Calculated properties

amorphous HfO2 with 6.7 OH per nm², reaction [CH3O3S]* + HfCp(NMe2)3 → NMe2* + [CH3O3S]Hf(C5H5)(NMe2)2* (HfCp(NMe2)3 = (cyclopentadienyl)tris(dimethylamido)hafnium) at a full inhibitor layer of methanesulfonic acid (bound by MeSO3H + OH* → CH3SO3* + H2O; 4.2 per nm²), less one molecule per cell,, 1.19 nm² cell, gas at 10 Pa
functional: transition-state theory on optB88-vdW//r2SCAN+rVV10
remark: not checked against measurements; from a constrained structure, not a true saddle; one patch of a glass that a learned potential made; the reference layer relaxed to a lower form; with estimated vibrations
log k (base 10, k in s⁻¹) for the surface reaction from the adsorbed state at 250 °C: -9.2

amorphous Si$_3$N$_4$ with surface densities of 4.3 NH$_2$ and 4.3 NH per nm², reaction benzotriazole → C6H4N3* + H* (by N-H scission, opening one of the surface's Si-N bonds), A = 1.16 nm², P = 10 Pa
functional: transition-state theory on rev-vdW-DF2//r2SCAN+rVV10
remark: this method missed its lab check on sticking probabilities; its edge-sharing tetrahedra may be unusually reactive; one patch of a glass that a learned potential made; the slab has a lower form; with estimated vibrations
log k (base 10, k in s⁻¹) for the surface reaction from the adsorbed state at 250 °C: 9.0

clean Mo(110), reaction GaMe3 → GaMe2* + Me* (GaMe3 = trimethylgallium) at a full inhibitor layer of (dimethylamino)trimethylsilane (bound by SiMe3(NMe2) → SiC5H14N* + ½ H2; 2.0 per nm²), less one molecule per cell,, A = 1.54 nm², P = 10 Pa
functional: transition-state theory on optB88-vdW//r2SCAN+rVV10
remark: not checked against measurements; from a constrained structure, not a true saddle; the true top may be higher; with estimated vibrations
log k (base 10, k in s⁻¹) for the surface reaction from the adsorbed state at 250 °C: 11.0

clean W(110), reaction HfCp2Me2 → Hf(C5H5)2Me* + Me* (HfCp2Me2 = bis(cyclopentadienyl)dimethylhafnium) at a full inhibitor layer of pyridine (bound by pyridine → C5H4N* + ½ H2; 4.7 per nm²), less one molecule per cell,, A = 1.48 nm², P = 10 Pa
functional: transition-state theory on optB88-vdW//r2SCAN+rVV10
remark: not checked against measurements; an unconfirmed saddle; with estimated vibrations
log k (base 10, k in s⁻¹) for the surface reaction from the adsorbed state at 250 °C: -10.8

bare NiAl(110), reaction Hf(NMe2)4 → Hf(NMe2)3* + NMe2* (Hf(NMe2)4 = tetrakis(dimethylamido)hafnium) at a full inhibitor layer of aniline (bound by aniline → C6H6N* + ½ H2; 4.3 per nm²), 0.92 nm² cell, gas at 10 Pa
functional: transition-state theory on rev-vdW-DF2//r2SCAN+rVV10
remark: not checked against measurements; from a constrained structure, not a true saddle; its electronic state is in doubt; the inhibitors move aside, over an unknown barrier; with estimated vibrations
log k (base 10, k in s⁻¹) for the surface reaction from the adsorbed state at 250 °C: -39.1

amorphous SiO$_2$ with 4.1 OH/nm², reaction O-H* + HfI4 → O-HfI3* + HI at a full inhibitor layer of butylphosphonic acid (bound by BuPO3H2 + OH* → PC4H10O3* + H2O; 3.4 per nm²), less one molecule per cell,, A = 1.45 nm², P = 10 Pa
functional: transition-state theory on HSE06-D3(BJ)//r2SCAN+rVV10
remark: not checked against measurements; an unconfirmed saddle; one patch of a glass that a learned potential made; the slab has a lower form; with estimated vibrations
log k (base 10, k in s⁻¹) for the surface reaction from the adsorbed state at 250 °C: -0.6

amorphous WO$_3$ with an OH density of 4.1 nm⁻², as a model of native W oxide, reaction HfCp2Cl2 → Hf(C5H5)2Cl* + Cl* (HfCp2Cl2 = dichlorobis(cyclopentadienyl)hafnium), A = 1.46 nm², P = 10 Pa
functional: transition-state theory on rev-vdW-DF2//r2SCAN+rVV10
remark: this method missed its lab check on sticking probabilities; a lower path may exist; one patch of a glass that a learned potential made; with estimated vibrations
log k (base 10, k in s⁻¹) for the surface reaction from the adsorbed state at 250 °C: 8.8

Si(100)-(2×1), with one H on each dimer atom, reaction Si-H* + AsH3 → Si-AsH2* + H2, 1.18 nm² cell, gas at 10 Pa
functional: transition-state theory on optB88-vdW//r2SCAN+rVV10
remark: r2SCAN+rVV10 missed its lab check on sticking probabilities; with estimated vibrations
log k (base 10, k in s⁻¹) for the surface reaction from the adsorbed state at 250 °C: -6.1

clean Cu(111), reaction HfCp(NMe2)3 → Hf(C5H5)(NMe2)2* + NMe2* (HfCp(NMe2)3 = (cyclopentadienyl)tris(dimethylamido)hafnium) at a full inhibitor layer of 1-octanethiol (bound by OctSH → C8H17S* + ½ H2; 6.1 per nm²), less one molecule per cell,, A = 1.48 nm², P = 10 Pa
functional: transition-state theory on rev-vdW-DF2//r2SCAN+rVV10
remark: not checked against measurements; a lower path may exist; a surface atom is drawn up, over an unknown barrier; an inhibitor lifts off the surface, over an unknown barrier; from a constrained structure, not a true saddle; includes a rearrangement of the surface; the inhibitors move aside, over an unknown barrier; with estimated vibrations
log k (base 10, k in s⁻¹) for the surface reaction from the adsorbed state at 250 °C: -58.9

amorphous Ta$_2$O$_5$ with 4.7 OH/nm², reaction HfCl4 → HfCl3* + Cl*, A = 1.27 nm², P = 10 Pa
functional: transition-state theory on ωB97M-V//r2SCAN+rVV10
remark: r2SCAN+rVV10 missed its lab check on sticking probabilities; an unconfirmed saddle; one patch of a glass that a learned potential made; the slab has a lower form; with estimated vibrations
log k (base 10, k in s⁻¹) for the surface reaction from the adsorbed state at 250 °C: 7.9

Cu$_2$O(100) with 5.6 bridging OH/nm² (model of native copper oxide), reaction Mo(cht)(CO)3 → C10H7MoO3* + H* (by C-H scission; Mo(cht)(CO)3 = tricarbonyl(cycloheptatriene)molybdenum), A = 1.43 nm², P = 10 Pa
functional: transition-state theory on HSE06-D3(BJ)//r2SCAN+rVV10
remark: r2SCAN+rVV10 missed its lab check on sticking probabilities; with estimated vibrations
log k (base 10, k in s⁻¹) for the surface reaction from the adsorbed state at 250 °C: -3.3

clean Ru(0001), reaction [I]* + Hf(NMe2)4 → NMe2* + [I]Hf(NMe2)3 (Hf(NMe2)4 = tetrakis(dimethylamido)hafnium) at a full inhibitor layer of iodoethane (bound by EtI → C2H4* + I* + ½ H2; 2.5 per nm²), A = 1.57 nm², P = 10 Pa
functional: transition-state theory on optB88-vdW//r2SCAN+rVV10
remark: not checked against measurements; from a constrained structure, not a true saddle; the products lie above the transition state; with estimated vibrations
log k (base 10, k in s⁻¹) for the surface reaction from the adsorbed state at 250 °C: -7.6

hydroxylated monoclinic ZrO$_2$($\bar{1}$11) facet bearing 4.5 bridging OH groups per square nanometer, reaction O-[C3H9Si]* + Ru(EtCp)2 → O-Ru(EtCp)* + [C3H9Si]EtCp (Ru(EtCp)2 = bis(ethylcyclopentadienyl)ruthenium) at a full inhibitor layer of (dimethylamino)trimethylsilane (bound by SiMe3(NMe2) + H* → SiC3H9* + C2H7N; 3.0 per nm²), less one molecule per cell,, A = 1.33 nm², P = 10 Pa
functional: transition-state theory on HSE06-D3(BJ)//r2SCAN+rVV10
remark: not checked against measurements; from a constrained structure, not a true saddle; with estimated vibrations
log k (base 10, k in s⁻¹) for the surface reaction from the adsorbed state at 250 °C: -39.8

amorphous Al$_2$O$_3$ with 7.2 OH/nm², reaction O-H* + Mo(PhEt)2 → O-Mo(PhEt)(PhEt·H)* (Mo(PhEt)2 = bis(ethylbenzene)molybdenum) at a full inhibitor layer of acetic acid (bound by AcOH + OH* → C2H3O2* + H2O; 5.4 per nm²), less one molecule per cell,, A = 1.11 nm², P = 10 Pa
functional: transition-state theory on HSE06-D3(BJ)//r2SCAN+rVV10
remark: not checked against measurements; a surface atom is drawn up, over an unknown barrier; an unconfirmed saddle; one patch of a glass that a learned potential made; the reference layer relaxed to a lower form; the slab has a lower form; with estimated vibrations
log k (base 10, k in s⁻¹) for the surface reaction from the adsorbed state at 250 °C: -16.2

clean TiN (100) facet, reaction Ru(chd)(CO)3 → C9H7O3Ru* + H* (by C-H scission, on the surface's metal atoms; Ru(chd)(CO)3 = tricarbonyl(1,3-cyclohexadiene)ruthenium) at a full inhibitor layer of butanethiol (bound by BuSH → C4H9S* + ½ H2; 5.6 per nm²), less one molecule per cell,, A = 1.78 nm², P = 10 Pa
functional: transition-state theory on optB88-vdW//r2SCAN+rVV10
remark: not checked against measurements; from a constrained structure, not a true saddle; the reference layer relaxed to a lower form; with estimated vibrations
log k (base 10, k in s⁻¹) for the surface reaction from the adsorbed state at 250 °C: -17.5

amorphous RuO$_2$ film on Ru(0001) bearing 3.8 OH/nm² (model of the native oxide on Ru), reaction MoCl5 → MoCl4* + Cl* at a full inhibitor layer of acetic acid (bound by AcOH + OH* → C2H3O2* + H2O; 3.8 per nm²), A = 1.57 nm², P = 10 Pa
functional: transition-state theory on rev-vdW-DF2//r2SCAN+rVV10
remark: not checked against measurements; its electronic state is in doubt; one patch of a glass that a learned potential made; other bonds change too; with estimated vibrations
log k (base 10, k in s⁻¹) for the surface reaction from the adsorbed state at 400 °C: 11.8
log10 k$_r$ (reverse reaction, k$_r$ in s⁻¹) at 400 °C: 8.2
log10 of the forward rate per site in s⁻¹ at 400 °C, ignoring the reverse reaction: 4.0

amorphous InGaZnO$_4$ with 6.9 OH/nm², reaction HfCl4 → HfCl3* + Cl* at a full inhibitor layer of aniline (bound by aniline + OH* → C6H6N* + H2O; 4.3 per nm²), less one molecule per cell,, A = 1.16 nm², P = 10 Pa
functional: transition-state theory on rev-vdW-DF2//r2SCAN+rVV10
remark: not checked against measurements; from a constrained structure, not a true saddle; one patch of a glass that a learned potential made; the slab has a lower form; with estimated vibrations
log k (base 10, k in s⁻¹) for the surface reaction from the adsorbed state at 250 °C: 4.6